Cs2GaAlTe4 (space group I-42m, no. 121) was studied in first-order quasi-harmonic phonons in HSE06 (with r²SCAN's k-mesh correction), where its absolute ratio of negative- to positive-Grüneisen mode contributions to thermal expansion at 300 K (HSE06) equals 0.00 %.